According to PBEsol, F6Na2Th (11-20) (P-31m) (8.4 Å thick film) has a CBM depth below vacuum of 1.89 eV. At the HSE06 level, the (110) surface of Pb4SnS5 (C2/m) (7.8 Å film) shows a CBM depth below vacuum of 3.36 eV. At the r²SCAN level, the (110) surface of RhNbO4 (I41md) (11.9 Å film) shows a CBM depth below vacuum of 5.86 eV. According to HSE06, F5Fr2OV (100) (I4mm) (6.3 Å thick film) has a CBM depth below vacuum of 3.63 eV. At the r²SCAN level, Cu2S4Tl2Zr (010) (C2/m) (5.6 Å thick film) shows a CBM depth below vacuum of 3.49 eV. According to r2SCAN+rVV10, CrCs2F6 (110) (Fm-3m) (9.4 Å thick film) has a CBM depth below vacuum of 6.12 eV. According to LDA, PoSn (110) (F-43m) (5.1 Å thick film) has a CBM depth below vacuum of 3.90 eV. At the HSE06 level, a free-standing 2D crystal of HfS2Se4Sn2 shows a CBM depth below vacuum of 5.34 eV.